Computed values

At the HSE06-D3(BJ)//r2SCAN+rVV10 level, the reaction GeH4(g) + Cl* → H* + GeH3Cl(g) (exchange with a surface group; the two bonds swap partners) at a surface Si atom on (2×1) phase of Cl-covered Si(001) (surface supercell of 2.36 nm²) (remark: not checked against measurements) shows an adsorption energy before reaction (negative if bound) of -0.17 eV, a reaction energy (from the separated reactants to the separated products) of 0.28 eV, a reaction energy (from the separated reactants to the adsorbed products, before desorption) of 0.18 eV and a desorption energy of the gaseous product of 0.10 eV.
According to HSE06-D3(BJ)//r2SCAN+rVV10, the etch step (*O)3SiF + HBr(g) → (*O)2SiBrF + *OH (HBr breaking the Si-O back bond) on a-SiO2 (4.1 OH/nm²) (1.45 nm² slab cell, reaction at the Si with starting bonds of 1.56 Å to F and 1.61, 1.62 and 1.63 Å to O, of which the 1.63 Å one is cleaved) (remark: not checked against measurements; one patch of a glass that a learned potential made; one site of one small amorphous model; the surface is metastable, as it has a lower form) has an adsorption energy before reaction (negative if bound) of -0.60 eV, a reaction energy (from the separated reactants to the product) of -0.92 eV and a reaction energy (from the separated reactants to the product, at the best site found) of -1.00 eV.
According to HSE06-D3(BJ)//r2SCAN+rVV10, the ligand transfer F* + Al(CH3)3 → CH3* + AlF(CH3)2, which hands CH3 to a top Zn atom (originally bonded to 4 F and 1 O; already with 1 CH3 in place of as many F; already 4.5 Å from its original site) on fluorinated wz-ZnO(10-10), 11.9 F nm⁻² (cell area 1.34 nm²) (remark: not checked against measurements; the surface is metastable, as it has a lower form) has an adsorption energy before reaction (negative if bound) of -1.93 eV, a reaction energy (from the separated reactants to the separated products) of -0.40 eV, a reaction energy (from the separated reactants to the adsorbed products, before desorption) of -1.10 eV and a desorption energy of the gaseous product of 0.70 eV.
According to r2SCAN+rVV10, the ligand transfer F* + Hhfac → hfac* + HF, which hands hfac to a top Hf atom (originally bonded to 6 F) on HfF4(-111) surface (cell area 1.78 nm²) (remark: not checked against measurements) has an adsorption energy before reaction (negative if bound) of -1.20 eV, a reaction energy (from the separated reactants to the separated products) of -0.63 eV, a reaction energy (from the separated reactants to the adsorbed products, before desorption) of -1.19 eV and a desorption energy of the gaseous product of 0.56 eV.
According to rev-vdW-DF2//r2SCAN+rVV10, the reaction N-Ta(NMe2)4* + NH3 → N-Ta(NH2)(NMe2)3* + HNMe2 (co-reactant's ligand exchange; following N-H* + Ta(NMe2)5 → N-Ta(NMe2)4* + HNMe2; the grafted Ta is bonded to one NH of the surface) on β-Si3N4 (0001) surface with NH2 and NH densities of 6.0 and 6.0 nm⁻², respectively (surface supercell of 1.50 nm²) (remark: not checked against measurements) has an adsorption energy before reaction (negative if bound) of -0.28 eV, a reaction energy (from the separated reactants to the separated products) of -0.09 eV, a reaction energy (from the separated reactants to the separated products, at the best site found) of -0.19 eV, a reaction energy (from the separated reactants to the adsorbed products, before desorption) of -0.13 eV and a desorption energy of the gaseous product of 0.04 eV.
At the ωB97M-V//r2SCAN+rVV10 level, the reaction PH3(g) + CH3* → PH2* + CH4(g) (exchange with a surface group; the molecule's H atom bonds to the surface group's C atom, and the rest of the molecule stays on the surface) at a surface Ga atom at the trench's edge on otherwise bare β2(2×4)-reconstructed GaAs(001) surface (H on an adjacent As, 2.55 nm² surface cell) (remark: not checked against measurements) shows an adsorption energy before reaction (negative if bound) of -0.78 eV, a reaction energy (from the separated reactants to the separated products) of 0.02 eV, a reaction energy (from the separated reactants to the adsorbed products, before desorption) of -0.28 eV and a desorption energy of the gaseous product of 0.30 eV.
At the HSE06-D3(BJ)//r2SCAN+rVV10 level, the reaction Ge-H* + HfCl4 → Ge-Cl* + HfHCl3 (ligand's swap with surface hydrogen) on Ge(100)-(2×1), with one H on each dimer atom (1.28 nm² cell) (remark: not checked against measurements) shows an adsorption energy before reaction (negative if bound) of -0.79 eV, a reaction energy (from the separated reactants to the separated products) of 1.23 eV, a reaction energy (from the separated reactants to the adsorbed products, before desorption) of 0.28 eV and a desorption energy of the gaseous product of 0.95 eV.
According to rev-vdW-DF2//r2SCAN+rVV10, the reaction O-GaMe2* + N2O → O-GaMe(OMe)* + N2 (oxidant's insertion; following O-H* + GaMe3 → O-GaMe2* + CH4; the grafted Ga is bonded to one O and one OH of the surface) on hydroxylated β-Ga2O3(010) with 5.8 terminal and 5.8 bridging OH/nm² (surface supercell of 1.37 nm²) (remark: not checked against measurements) has an adsorption energy before reaction (negative if bound) of -0.29 eV, a reaction energy (from the separated reactants to the separated products) of -2.73 eV, a reaction energy (from the separated reactants to the separated products, at the best site found) of -3.13 eV, a reaction energy (from the separated reactants to the adsorbed products, before desorption) of -2.84 eV and a desorption energy of the gaseous product of 0.11 eV.
According to RPBE//r2SCAN+rVV10, the ligand transfer F* + AlCl(CH3)2 → CH3* + AlFCl(CH3), which hands CH3 to the added Al atom (originally bonded to 5 F; already with 2 CH3 in place of as many F) on α-AlF3(01-12) with one added AlF3 unit (1.92 nm² cell) (remark: not checked against measurements) has an adsorption energy before reaction (negative if bound) of -0.91 eV.
According to ωB97M-V//r2SCAN+rVV10, the reaction H2(g) → H* + H* (dissociative adsorption; H goes to the Al adatom and H to the N rest atom) at an adatom and the nearest rest atom (bare Al and bare N) on AlN (000-1) surface, 2×2, Al adatoms, otherwise adsorbate-free (surface supercell of 1.00 nm²) (remark: not checked against measurements) has an adsorption energy before reaction (negative if bound) of -0.22 eV and a reaction energy (from the separated reactants to the product) of -2.71 eV.
At the RPBE//r2SCAN+rVV10 level, the reaction B(CH3)3(g) → B(CH3)2* + CH3* (dissociative adsorption) at two neighbouring atoms of a step's edge (bare C and bare C) on 4H-SiC(0001) with bilayer-height steps and H termination away from the reaction site (surface supercell of 2.62 nm²) (remark: not checked against measurements) shows an adsorption energy before reaction (negative if bound) of 0.20 eV and a reaction energy (from the separated reactants to the product) of -1.17 eV.
According to HSE06-D3(BJ)//r2SCAN+rVV10, the reaction BH3(g) → BH2* + H* (dissociative adsorption; BH2 goes to the As atom and H to the Si atom) at the two atoms of one dimer (bare Si and bare As) on clean Si(001)-(2×1) surface (surface supercell of 2.36 nm²) (remark: not checked against measurements; its electronic state is in doubt; the adsorbed state is at another site) has an adsorption energy before reaction (negative if bound) of -2.19 eV.
At the HSE06-D3(BJ)//r2SCAN+rVV10 level, the reaction O-H* + Ru(EtCp)(dmpd) → O-Ru(EtCp)* + Hdmpd (first ligand exchange; dmpd = 2,4-dimethylpentadienyl) on hydroxyl-terminated α-Al2O3(0001), 15.3 bridging OH per nm² (surface supercell of 1.37 nm²) (remark: not checked against measurements) shows an adsorption energy before reaction (negative if bound) of -1.17 eV, a reaction energy (from the separated reactants to the separated products) of 0.80 eV, a reaction energy (from the separated reactants to the separated products, at the best site found) of 0.41 eV and a reaction energy (from the separated reactants to the adsorbed products, before desorption) of 1.19 eV.
According to r2SCAN+rVV10, the reaction SiH3Cl(g) → SiH3* + Cl* (dissociative adsorption; SiH3 goes to the Ge atom and Cl to the Si atom) at the two atoms of one dimer (bare Si and bare Ge) on 2×1-reconstructed Si(001), otherwise H-terminated (surface supercell of 2.36 nm²) (remark: not checked against measurements) has an adsorption energy before reaction (negative if bound) of -0.43 eV and a reaction energy (from the separated reactants to the product) of -2.19 eV.
At the ωB97M-V//r2SCAN+rVV10 level, the reaction Hf(NEtMe)4 → Hf(NEtMe)3* + NEtMe* (dissociative adsorption) on clean (-111) facet of monoclinic HfO2 (surface supercell of 1.31 nm²) (remark: not checked against measurements; a more strongly bound state lies off this path) shows an adsorption energy before reaction (negative if bound) of -3.99 eV.
According to r2SCAN+rVV10, the reaction O-Hf(NMe2)3* + H2O → O-Hf(NMe2)2(OH)* + HNMe2 (co-reactant's ligand exchange; following O-H* + Hf(NMe2)4 → O-Hf(NMe2)3* + HNMe2; the grafted Hf is bonded to one O and one OH of the surface) on a-InGaZnO4 with 6.9 OH/nm² (surface supercell of 1.16 nm²) (remark: not checked against measurements; one patch of a glass that a learned potential made) has an adsorption energy before reaction (negative if bound) of -1.08 eV and a reaction energy (from the separated reactants to the separated products, at the best site found) of -1.04 eV.
At the HSE06-D3(BJ)//r2SCAN+rVV10 level, the etch step COF2(g) → COF (on 1 O) + F (on 1 W) (COF2 breaking its C-F bond) on clean (001)-oriented slab of monoclinic WO3 (cell area 1.08 nm²) (remark: not checked against measurements) shows an adsorption energy before reaction (negative if bound) of -0.64 eV and a reaction energy (from the separated reactants to the product) of 0.52 eV.